Calculations on Li5Bi2Fe3O10 (space group #1) with r2SCAN+U yield a theoretical E_g (direct) of 0.93 eV and a theoretical energy gap including spin-orbit interaction of 0.94 eV. Calculations on In2Sn3S7 (space group P21/m) with r2SCANh yield a theoretical E_g (direct) of 1.14 eV, a theoretical energy gap including spin-orbit interaction of 1.14 eV, a theoretical density of 4.85 g cm⁻³ and an energy relative to the most stable decomposition products of 47 meV/atom. With DFT-r2SCAN, we obtain for KWSbO6 (space group #46) a theoretical E_g (direct) of 3.62 eV. Calculations on Cu2CdGeSe3S (space group #8) with DFT-HSE06 yield a theoretical E_g (direct) of 1.08 eV, a theoretical density of 5.36 g cm⁻³ and an energy relative to the most stable decomposition products of 3 meV/atom. With DFT-r2SCAN, we obtain for PbAl4O7 (space group #31) a theoretical E_g (direct) of 4.80 eV. With DFT-HSE06, we obtain for ZnCo2S4 (space group #227) a theoretical E_g (direct) of 2.49 eV. With DFT-HSE06, we obtain for Ba3Ge6O9N4 (space group #143) a theoretical E_g (direct) of 4.87 eV and a theoretical energy gap including spin-orbit interaction of 4.76 eV. With HSE06+D3, we obtain for Sm2H4Se (space group #166) (remark: 4f levels left out) a theoretical E_g (direct) of 2.13 eV.